Simulation summary

We ran r²SCAN+rVV10 on the band of the Si-O stretch of OH bonded to Si (the 3rd highest in wavenumber of 3 such; 2 modes per cell) at the reacting site after the step O-SiHCl2* + H2O → O-SiHCl(OH)* + HCl (earlier: SiHCl3 binds at O-H and loses Cl as HCl) on amorphous SiO2 with a surface OH density of 4.1 nm⁻² (1.5 nm² supercell) (remark: such values missed their lab check in r2SCAN+rVV10; one small patch, and a learned potential made the glass; the product may have lower forms) and found that its harmonic wavenumber (intensity-weighted mean) is 921 cm-1.